{"formula": "rhombohedral AgAsO3", "sg": "R-3", "xc": "r2SCAN, from the elastic constants", "longitudinal elastic wave velocity of the polycrystalline aggregate [km s⁻¹]": 5.14, "shear-wave speed in the polycrystal [km s⁻¹]": 2.23, "elastic Debye temperature [K]": 288}